DFT results

- cubic diamond (carbon), Nb on a lattice site, charge +1, atom: C with 4 C at 1.51 to 1.59 Å and 1 Nb at 2.20 Å, 2.2 Å from the defect: r2SCAN ΔSCF (remark: such values missed their lab check) ΔE_B(C 1s) relative to the perfect crystal 1.47 eV, initial-state component of the carbon 1s XPS chemical shift, referenced to the defect-free host 1.69 eV, screening contribution to the C 1s binding-energy shift with respect to the pristine crystal -0.22 eV
- hydroxylated monoclinic HfO2(-111) surface (2.3 terminal OH/nm², 2.3 bridging OH/nm²), C atom (bonded to 3 H and Si; one of 2 alike) of intact adsorbed SiMe2(NMe2)2, surface coverage 0.76 nm⁻²: r2SCAN ΔSCF on r2SCAN+rVV10 geometries (remark: not checked against measurements) C 1s core-electron binding energy shift (ΔCEBE) from C with 3 H and one Si as bonded neighbors in an isolated Me2Si(NMe2)2 molecule -0.15 eV, initial-state shift ΔE_init(C 1s) relative to C bonded to 3 H and Si in a free SiMe2(NMe2)2 molecule 0.78 eV, final-state term of the C 1s CLS vs C bonded to 3 H and Si in SiMe2(NMe2)2(g) -0.93 eV
- α-cristobalite SiO2(101) surface with 4.9 single silanol groups per nm², C atom (in C7H13N2Zr; bonded to 3 H and N; one of 2 alike) of the adsorbed product of the step O-Zr(C5H5)(NMe2)2* + NH3 → O-Zr(C5H5)(NH2)(NMe2)* + HNMe2 (earlier: ZrCp(NMe2)3 binds at O-H and loses NMe2 as HNMe2), surface coverage 0.61 nm⁻²: r2SCAN ΔSCF on r2SCAN+rVV10 geometries (remark: not checked against measurements; the product may have lower forms) C 1s binding energy shift with respect to C bound to 3 H and one N in gas-phase CpZr(NMe2)3 0.40 eV, initial-state part of the C 1s shift (relative to C bonded to 3 H and N in gaseous ZrCp(NMe2)3) 0.80 eV, final-state (screening) part of the C 1s shift (relative to C bonded to 3 H and N in gaseous ZrCp(NMe2)3) -0.40 eV
- TiN(100) (clean surface), C atom (in C8H10O2Ru; bonded to 2 H, C and Ru; one of 2 alike) of the adsorbed product of the step Ru(dmbd)(CO)3 → Ru(dmbd)(CO)2* + CO* (dmbd = 2,3-dimethylbutadiene), surface coverage 0.86 nm⁻²: PBEsol ΔSCF on r2SCAN+rVV10 geometries (remark: not checked against measurements; the product may have lower forms; the hole is probably overscreened in this small cell; a charge-transfer final state, so the main line may lie higher) core-level C 1s binding-energy shift (relative to C bonded to 2 H, C and Ru in gaseous Ru(dmbd)(CO)3, after adding the adsorbate-free surface's work function) -3.05 eV
- (2×2)-O_hcp/Ru(0001) at θ_O = 0.25, C atom (bonded to 3 H and N; one of 2 alike) of intact adsorbed HNMe2, surface coverage 0.99 nm⁻²: RPBE ΔSCF on r2SCAN+rVV10 geometries (remark: not checked against measurements) core-level C 1s binding-energy shift (relative to C bonded to 3 H and N in gaseous HNMe2, after adding the adsorbate-free surface's work function) -0.86 eV
- bare α-Al2O3(0001), C atom (bonded to 3 H and N; C-N 1.45 Å) of intact adsorbed ZrCp(NMe2)3, coverage 0.73 per nm²: r2SCAN ΔSCF on r2SCAN+rVV10 geometries (remark: not checked against measurements; partly dissociated, with a bond stretched by over 18%; at best metastable, as a reacted form is lower) C 1s binding energy shift with respect to C bound to 3 H and one N in gas-phase CpZr(NMe2)3 0.21 eV, initial-state part of the C 1s shift (relative to C bonded to 3 H and N in gaseous ZrCp(NMe2)3) 1.15 eV, final-state (screening) part of the C 1s shift (relative to C bonded to 3 H and N in gaseous ZrCp(NMe2)3) -0.94 eV
- pristine (010) facet of Pnma NiSi (smallest lattice constant b), C atom (bonded to 3 H and N; one of 3 alike) of intact adsorbed AlH3(NMe3), surface coverage 0.89 nm⁻²: r2SCAN ΔSCF on r2SCAN+rVV10 geometries (remark: not checked against measurements; the thin slab distorts; the surface is metastable, as it has a lower form; at best metastable, as a reacted form is lower; the hole is probably overscreened in this small cell) core-level C 1s binding-energy shift (relative to C bonded to 3 H and N in gaseous AlH3(NMe3), after adding the adsorbate-free surface's work function) 0.16 eV, final-state (screening) part of the C 1s shift (relative to C bonded to 3 H and N in gaseous AlH3(NMe3), after adding the adsorbate-free surface's work function) -1.62 eV
- hydroxylated (-111) surface of monoclinic ZrO2 with 4.5 bridging OH groups per nm², C atom (in C6H5S; bonded to 2 C and S) of reacted PhSH (split into C6H5S (on Zr) and H (on O)), surface coverage 0.75 nm⁻²: r2SCAN ΔSCF on r2SCAN+rVV10 geometries (remark: not checked against measurements; other products may be lower) core-level C 1s binding-energy shift (relative to C bonded to 2 C and S in gaseous PhSH) -1.63 eV, initial-state part of the C 1s shift (relative to C bonded to 2 C and S in gaseous PhSH) -0.38 eV, final-state (screening) part of the C 1s shift (relative to C bonded to 2 C and S in gaseous PhSH) -1.25 eV